Calculations on the Ca-Sn compound CaSn in Cmcm with PBEsol + SOC yield an Eliashberg coupling constant λ of 0.40, a percentage of the electron-phonon coupling constant λ from the three lowest branches of 40 %, a superconducting critical temperature T_c of 0.21 K, an anisotropic T_c of 0.23 K, a McMillan T_c of 0.25 K and an Allen–Dynes T_c of 0.25 K.